First-principles data

Compound, Case, Functional, Remark, Result
HfO2 with an amorphous structure, "one Ne atom, at one cell's lowest site, centred 2.54 Å from the nearest atom of the undisturbed glass, closest contact Ne to O 2.60 Å", r²SCAN+rVV10, not checked against measurements; a learned potential made the glass, "solution energy (relative to the free gas, negative if bound) 0.05 eV; zero-point energy (ZPE) contribution to the energy of solution 0.03 eV"
OSG (SiCOH) with one methyl group per three Si atoms (modeled as Si30C10O55H30), "one Cl2 molecule, at one cell's lowest site, centred 2.61 Å from the nearest atom of the undisturbed glass, closest contact Cl to H 2.73 Å", r²SCAN on r²SCAN+rVV10 geometries, not checked against measurements; the glass is a bond-switching model, "solution energy (relative to the free gas, negative if bound) -0.17 eV"